Simulation summary

r2SCAN run on fcc Rh Σ3(111)[1-10] symmetrical tilt grain boundary with S solute, most stable interstitial site, one solute atom per 0.75 nm² (remark: this method missed its lab check) finished: energy change on moving the solute from a substitutional site in bulk Rh to the segregation site = 0.85 eV